{"formula": "Re₃Se₅Te", "case": "sheet", "xc": "r2SCAN meta-GGA", "remark": "doubtful", "E_vac − EF [eV]": 4.02}
{"formula": "W2MoS9", "sg": "Cmmm", "xc": "PET-OMAD-S (machine-learned potential)", "volume [A^3/atom]": 27.0}
{"formula": "Br₂K₂Na₂O", "sg": "I4/mmm, no. 139", "xc": "r2SCAN meta-GGA", "calculated bandgap [eV]": 1.60}
{"formula": "half-Heusler NiMnSb", "sg": "F-43m", "measured": "band gap 0 eV (C1_b half-Heusler, metallic, no gap)", "xc": "AM05", "calculated bandgap [eV]": 0.00}